Calculated properties

Task: estimate the SCAN result for Co at the Cu position in wurtzite-stannite copper zinc germanium sulfide (space group Pmn2₁) (25% Co doping).
Answer: net magnetic moment of the simulation cell (spin only) 2 μ_B and maximum site-projected spin moment 1.832 μ_B

Q: What does r2SCAN+D3(BJ) give for a 2D slab of monoclinic Pt₂SSe₃ (space group Cm) (1-layer)?
A: The energy of cleavage is 0.43 J/m².